the aqueous cleavage of the Ge-O bond of GeH2(SiH3)-OH (a cluster model of SiGe) by HF, 3 further explicit waters, etchant at 1 mol/L, associative path
functional: ωB97M-V/SMD//B3LYP-D4
remark: this method missed its lab check; the change with temperature is unreliable
log10 of the pseudo-first-order Eyring rate constant per bond in s⁻¹ at 80 °C and 1 mol/L etchant: 2.3

Si–H bond-breaking reaction of Si(OSiH3)2(SiH3)–H, a cluster model for native SiO_x on Si, with NH2O⁻(aq), 3 further explicit waters, etchant at 1 mol/L, associative path
functional: r2SCAN-D4/SMD//B3LYP-D4
remark: this method missed its lab check; the change with temperature is unreliable
log10 of the pseudo-first-order Eyring rate constant per bond in s⁻¹ at 80 °C and 1 mol/L etchant: 6.8

cleavage of Al-N in Al(OH)2(H2O)-NHAl(OH)2(H2O) by HOOC-COOH in water, Al(OH)2(H2O)-NHAl(OH)2(H2O) being a cluster model of AlN, 3 further explicit waters, etchant at 1 mol/L, a path on which the metal first binds the new group
functional: r2SCAN-D4/SMD//B3LYP-D4
remark: this method missed its lab check; the change with temperature is unreliable; the metal has fewer neighbors than in many solids, so may react far more easily than its film; the metal may hold too few waters; ωB97M-V's barriers on metals are below measured ones; forms with a further bridge, which can be much lower, were left out
log10 of the pseudo-first-order Eyring rate constant per bond in s⁻¹ at 80 °C and 1 mol/L etchant: 2.8

the aqueous cleavage of the Si-O bond of SiF3-OSiH3 (a cluster model of SiO2) by OH⁻, 1 further explicit water, etchant at 1 mol/L, associative path
functional: PBE0-D3(BJ)/SMD//B3LYP-D4
remark: this method missed its lab check; the change with temperature is unreliable; with so few waters the barrier may be far off
log10 of the pseudo-first-order Eyring rate constant per bond in s⁻¹ at 80 °C and 1 mol/L etchant: 1.1